| Formula | System | Theory | Remark | Result |
|---|---|---|---|---|
| methylated amorphous SiO2 (a model of SiOCH), with 2.8 Si-CH3 and 1.4 OH per nm², carrying the product of O-H* + Ru(PhEt)(Et-chd) → O-Ru(PhEt)(Et-chd·H)* | reaction Ru(PhEt)(Et-chd·H)* + H2 → Ru(Et-chd·H)(H2)* + PhEt (with further changes of bonds), 1.45 nm² cell, gas at 10 Pa | transition-state theory on r²SCAN+rVV10 | not checked against measurements; a lower path may exist; a structure isn't fully relaxed; an unconfirmed saddle; one patch of a glass that a learned potential made; the saddle may be that of another motion; the slab may have a lower form; with estimated vibrations | Arrhenius activation energy for reaction from the adsorbed state (250 °C) 1.10 eV; log10 of the frequency factor for reaction of the adsorbed molecule in s⁻¹ at 250 °C 9.7; log10 of the rate constant from the adsorbed state in s⁻¹ at 250 °C -0.9; log10 of the reaction probability per surface collision at 250 °C -13.0 |
| bare Ru(0001) surface | reaction HfCp(NMe2)3 → C11H22HfN3* + H* (by C-H scission; HfCp(NMe2)3 = (cyclopentadienyl)tris(dimethylamido)hafnium) at a full inhibitor layer of benzenethiol (bound by PhSH → C6H5* + S* + ½ H2; 1.9 per nm²), 1.57 nm² cell, gas at 10 Pa | transition-state theory on rev-vdW-DF2//r²SCAN+rVV10 | not checked against measurements; the inhibitors move aside, over an unknown barrier; with estimated vibrations | Arrhenius activation energy for reaction from the adsorbed state (250 °C) 1.90 eV; log10 of the rate constant from the adsorbed state in s⁻¹ at 250 °C -9.9; log10 of the reaction probability per surface collision at 250 °C -22.4 |
| amorphous Si₃N₄ surface with 4.3 NH₂ nm⁻² and 4.3 NH nm⁻² | reaction [C5H7O2]* + MoCl5 → Cl* + [C5H7O2]MoCl4 at a full inhibitor layer of acetylacetone (enol) (bound by Hacac + NH2* → C5H7O2* + NH3; 3.4 per nm²), 1.16 nm² cell, gas at 10 Pa | transition-state theory on optB88-vdW//r²SCAN+rVV10 | not checked against measurements; a higher saddle may lie on the way; from a constrained structure, not a true saddle; its edge-sharing tetrahedra may be unusually reactive; one patch of a glass that a learned potential made; the slab has a lower form; with estimated vibrations | Arrhenius activation energy for reaction from the adsorbed state (400 °C) 4.03 eV; log10 of the rate constant from the adsorbed state in s⁻¹ at 400 °C -17.0; decadic logarithm of the reverse reaction rate constant, k in s⁻¹, at 400 °C -7.4; log10 of the reaction probability per surface collision at 400 °C -24.8 |
| bare W(110) surface | reaction [CH3O3S]* + Mo(CO)6 → [CH3O3S]Mo(CO)5* + CO at a full inhibitor layer of methanesulfonic acid (bound by MeSO3H → CH3SO3* + ½ H2; 6.1 per nm²), less one molecule per cell,, 1.48 nm² cell, gas at 10 Pa | transition-state theory on optB88-vdW//r²SCAN+rVV10 | not checked against measurements; with estimated vibrations | Arrhenius activation energy for reaction from the adsorbed state (250 °C) 1.27 eV; log10 of the rate constant from the adsorbed state in s⁻¹ at 250 °C -2.2; decadic logarithm of the reverse reaction rate constant, k in s⁻¹, at 250 °C 4.1; log10 of the reaction probability per surface collision at 250 °C -14.6 |